{"compound": "Cs2O(11-20) surface", "space_group": "R-3m, No. 166", "system": "d_slab = 10.7 Å", "observed": "Cs2O (R-3m): electron affinity = 0.6 eV", "method": "HSE06@PBE", "CBM depth below vacuum [eV]": 1.39}
{"compound": "quartz-type GeO2(0001) surface", "system": "d_slab = 9.5 Å", "method": "GGA-PBEsol", "CBM depth below vacuum [eV]": 5.40}
{"compound": "HfZrO4", "space_group": "I41/a", "system": "(110) surface, 3.6 Å film", "method": "HSE06@PBE", "CBM depth below vacuum [eV]": 1.69}
{"compound": "Cd2ZnCl6", "space_group": "C2/m, No. 12", "system": "atomically thin sheet, 2-layer slab", "method": "LDA", "CBM depth below vacuum [eV]": 4.49}